DFT results

[GGA-PBEsol] Ti in place of Hf in a stack of (001) monoclinic HfO₂ between (001) Ti₃AlC electrodes, 3.0 Å from the electrode's outer plane at interface 1, at a site bonded to 6 O, 7.5×10¹³ per cm² (remark: one site in one model; another form of the defect shifts it differently; the oxide holds a little charge at the Fermi level; only its sign was checked against measurements): electron injection barrier shift (positive = EWF increase) = 0.10 eV
[ωB97M-V/SMD//B3LYP-D4] the aqueous cleavage of the Ge-O bond of GeF3-OSiH3 (a cluster model of SiGe's oxide) by H3PO4, 3 further explicit waters, etchant at 1 mol/L, associative path (remark: this method missed its lab check): relative electronic energy of intermediate 4 (adduct, separated reactants = 0) = -110.7 kJ/mol, electronic energy of TS5 (Ge–O bond cleavage) relative to the separated reactants = -78.3 kJ/mol, product complex (PC) electronic energy relative to infinitely separated reactants = -88.3 kJ/mol
[transition-state theory on ωB97M-V//PBE0-D3(BJ)] gas-phase reaction Hf(OMe)4 + HF → HfF(OMe)3 + MeOH (remark: not checked against measurements; the reactants first form a complex; the barrier from the reactants' complex may be much higher; at the collision or kT/h limit): log10 of the pseudo-first-order rate constant in s⁻¹ at 100 Pa of co-reactant and 300 °C = 6.9
[detailed balance with unit sticking on r2SCAN+rVV10//rev-vdW-DF2] Al(N(CH3)2)2Br adsorbed on Al/Sc-terminated Al3Sc(111) (remark: the same calculation in rev-vdW-DF2 missed its lab check on binding energies): lg(k_des/s⁻¹) at T = 200 °C = -3.6, lg(k_des/s⁻¹) at T = 300 °C = 0.4, lg(k_des/s⁻¹) at T = 400 °C = 3.2
[GGA-PBEsol] a single Nb adatom on Ru(0001) (remark: the same calculation in r2SCAN+rVV10 missed its lab check on barriers): activation energy for adatom hopping along the easiest direction = 0.512 eV
[scalar-relativistic r2SCAN] pair of neutral Xe and Lu atoms in vacuum, lowest electronic state found, the interaction energy over the bare nuclei's repulsion (remark: not checked against measurements): screening function at an interatomic distance of 1.5 Å = 0.00125, screening function at an interatomic distance of 1.6 Å = 0.000946, screening function at an interatomic distance of 1.8 Å = 0.000539, screening function at an interatomic distance of 2 Å = 0.000308, screening function at an interatomic distance of 2.2 Å = 0.000177, screening function at an interatomic distance of 2.4 Å = 9.99e-05
[ωB97X-D3(BJ)] the transition state of the gas-phase reaction HfI4 + SiH(OSiH3)3 → HfHI3 + SiI(OSiH3)3, singlet path; second reactant: a molecular model of a hydride; surface modeled: silica (remark: another of the model's groups binds in the highest saddle, which may lie too low): forming Si–I bond length = 2.69 Å, Mayer bond order of the forming Si-I bond = 0.65
[DFT-LDA] tetragonal (P42/nmc) HfO2 with Al on 6.25% of the cation sites, Sc on 6.25% of the cation sites and compensating vacancies on 3.12% of the O sites, stress-free, one quasi-random Hf28Al2Sc2O62 cell (remark: the same calculation in r2SCAN+rVV10 missed its lab check; the tetragonal cell is distorted, and is tetragonal only on average): total energy difference with respect to the polar Pca2_1 polymorph = -21.5 meV per formula unit
[LAK on r2SCAN geometries] indium zinc oxide (amorphous, 1 In per 1 Zn), In atom (with a share of the trapped electrons; neighbours O at 2.06, 2.15 and 2.17 Å; nearest metal In at 2.78 Å; 2.25 Å from the defect) at interstitial H (charge -1; as a hydroxyl; nearest metals In at 2.3 Å, In at 2.7 Å, Zn at 2.8 Å, In at 2.8 Å and Zn at 3.0 Å) (remark: such values missed their lab check, which had only other elements; a learned potential made the glass; it may ionize in a larger cell; metals trap two of the electrons, and in HSE06 such forms are almost never as stable as charge +1; includes a lasting rearrangement of the glass): QCC C_Q for In-115 = -373 MHz, η (EFG) = 0.66
[transition-state theory on CCSD(T)//ωB97M-V] the gas-phase reaction ScCl3 + H2O → ScCl2(OH) + HCl (remark: not checked against measurements; the saddle lies below the separated products; the reactants first form a complex; a lower saddle may have been missed; the barrier from the reactants' complex may be much higher): log10 of the pseudo-first-order rate constant in s⁻¹ at 100 Pa of co-reactant and 200 °C = 5.1, log10 of the pseudo-first-order rate constant in s⁻¹ at 100 Pa of co-reactant and 300 °C = 5.5, log10 of the pseudo-first-order rate constant in s⁻¹ at 100 Pa of co-reactant and 400 °C = 5.8
[r2SCAN meta-GGA] amorphous InGaZnO4 of low density (5.24 g/cm³), Ga atom (bonded to 5 O; to 4 O without the defect; 3.39 Å from the defect) at an O vacancy holding two H (charge +2; as one H on metal and a hydroxyl; the missing O was bonded to 2 In and 2 Zn; nearest metals In at 2.0 Å, In at 2.2 Å, Zn at 2.2 Å, Zn at 2.3 Å and Ga at 3.4 Å) (remark: such values missed their lab check; a learned potential made the glass): ⁷¹Ga quadrupole coupling C_Q (eQV_zz/h) = 22.6 MHz, η (EFG) = 0.12
[harmonic transition-state theory on r2SCAN+rVV10//rev-vdW-DF2] the reaction CH2C(C)CH2* → CH2CCH2* + C* on Al-terminated θ-CuAl2(001) (remark: the same calculation in rev-vdW-DF2 missed its lab check on barriers; the saddle has no imaginary mode on a rigid slab; a much lower path may exist): log10 kb (s⁻¹ per site, unit coverages) at 300 °C = 1.2
[DFT-LDA] polar orthorhombic (Pca21) Hf₀.₅Zr₀.₅O₂ with Ba on 6.25% of the cation sites and compensating vacancies on 3.12% of the O sites, (001) film at +2% biaxial strain, one quasi-random Hf15Zr15Ba2O62 cell, single domain, axis 1 the long one and 3 along the polarization as counted from fluorite (remark: not checked against measurements): effective d33 of a film clamped by its substrate, along the film normal = -7.40 pm/V
[optB88-vdW//r2SCAN+rVV10] amorphous WO3 with 4.1 OH per nm² (a model of tungsten's native oxide), reaction MoCl5 → MoCl4* + Cl* at a full inhibitor layer of butylphosphonic acid (bound by BuPO3H2 + OH* → PC4H10O3* + H2O; 1.4 per nm²), 1.46 nm² cell (remark: not checked against measurements; in the adsorbed product the ligand only bridges to the surface; one patch of a glass that a learned potential made): reaction energy with the products still adsorbed, referenced to the separated reactants = -0.66 eV
[scalar-relativistic LDA] pair of neutral Li and Mn atoms in vacuum, lowest electronic state found, relative to the separate atoms (remark: not checked against measurements): E_int at R = 1.3 Å = 4.320 eV, E_int at R = 1.4 Å = 3.018 eV, E_int at R = 1.5 Å = 2.040 eV, E_int at R = 1.6 Å = 1.281 eV, E_int at R = 1.8 Å = 0.215 eV, E_int at R = 2 Å = -0.386 eV
[r2SCAN-D4//ωB97X-D3(BJ)] AlBrI⁻ formation by electron attachment to gas-phase AlBrI₂ with loss of a neutral iodine atom (remark: not checked against measurements): 0 K thermochemical threshold energy = 0.94 eV
[r2SCAN+rVV10] 2H-WS₂ [P6₃/mmc], hydrogen replacing sulfur (remark: the spin is unsure): N_unpaired (q = +1) = 0.0, N_unpaired (q = 0) = 1, μ_H in the PAW sphere at defect charge state q = 0 = -0.01 μB
[r2SCAN+rVV10 with HSE06 band edges] 2H-MoS2 [P63/mmc], interstitial Ni (remark: a lower state may be missing; a further charge may be stable): highest stable charge state = 1 e, lowest value of q among the stable charge states = 0.00 e
[HSE06 at r2SCAN's lattice] 4H-SiC [P6₃mc], carbon self-interstitial, 4H polytype, charge -1, Cs symmetry, local vibrational mode: the 3rd highest of 4, mostly of atoms other than the defect's C: harmonic vibrational wavenumber = 1030 cm^-1
[HISS] V_Si near SiO₂/4H-SiC on the polar (0001) and (000-1) faces, 6.4 Å into the 4H-SiC from interface 2, the C face, (000-1), of 4H-SiC against SiO2, at a site bonded to 4 C, Fermi level at the VBM of 4H-SiC, against Si (remark: one site in one model; the defect moves or rebonds away from this site; a broken-symmetry spin state; not checked against measurements): formation energy, charge state 0 = 7.99 eV
[ωB97X-D3(BJ)] gaseous MoMeCl3, name: trichloro(methyl)molybdenum: zero-point energy EZP = 1.072 eV, minimum harmonic frequency ω_min = 93 cm^-1, maximum harmonic vibrational wavenumber = 3134 cm^-1
[r2SCAN+rVV10] Cu(111) + 18.2 S/nm² (adsorbed on the bare surface), 0.66 nm² cell (remark: a rebuilt layer, which a real surface needn't reach; from a provisional projection): initial (pre-modification) average ICOHP of the surviving Cu–Cu back bonds of a lifted surface Cu that gains 3 S from the added atoms = -0.90 eV, mean ICOHP of unbroken backbonds to Cu after surface modification (lifted surface Cu bound to 3 of the added S atoms) = -0.44 eV
[r2SCAN+rVV10] wurtzite GaN:O with 6.25% anion-site substitution and 2.08% of cation sites vacant for charge compensation, stress-free, Ga47N45O3 cell: mean atomic charge of Ga from Bader analysis = 1.68 e, mean atomic charge of N from Bader analysis = -1.67 e, mean atomic charge of O from Bader analysis = -1.33 e
[r2SCAN meta-GGA] gallium zinc oxide (amorphous, 1 Ga per 1 Zn), O atom (bonded to 2 Ga and 2 Zn at 1.85 to 2.09 Å), defect-free, quenched sample 1 (remark: such values missed their lab check; a learned potential made the glass): NQCC C_Q for ¹⁷O = 3.19 MHz, η (EFG) = 0.10